[optB86b-vdW] parallel bilayer MoSi2N4 at the midpoint between the AbBcBbA BcCaCcB and AbBcBbA CaAbAaC stackings, compressive normal stress of 8 GPa across the layers, letters run bottom to top, capital letters denote anions (remark: not checked against measurements): energy (enthalpy) relative to AbBcBbA BcCaCcB stacking = 38.26 meV per unit cell, interlayer spacing between the facing atomic planes = 2.642 Å